Computed values

## BaAgBiTe3 (space group P2_1/m), Se_Te (6-fold site), Se doping level: 8.33%
HSE results
theoretical largest eigenvalue gap in the neighborhood of the Fermi level: 1.423 eV
theoretical highest occupied to lowest unoccupied eigenvalue gap: 1.423 eV

## K4Ag2SbBi (space group Amm2)
DD-PBE0 results
theoretical largest eigenvalue gap in the neighborhood of the Fermi level: 1.735 eV
theoretical highest occupied to lowest unoccupied eigenvalue gap: 1.735 eV